First-principles data

a-InGaZnO4 at a low density of 5.24 g/cm³, In atom (neighbours O at 2.12, 2.14, 2.16, 2.16, 2.25 and 2.33 Å; nearest metal Ga at 3.08 Å; 4.63 Å from the defect) at an O vacancy (charge +1; the missing O was bonded to 1 In, 1 Ga and 1 Zn; nearest metals Ga at 1.7 Å, In at 2.2 Å, Zn at 3.0 Å, Zn at 3.4 Å and Zn at 3.8 Å) | LAK on r2SCAN geometries (remark: a learned potential made the glass; this form is never the stable one in HSE06) | spin-up minus spin-down s-electron count in the atomic PAW sphere: -0.001 electrons | p contribution to the atom's net spin in its projector augmented-wave (PAW) sphere: -0.001 electrons | spin-up minus spin-down d occupation in the atom's PAW sphere: 0.000 electrons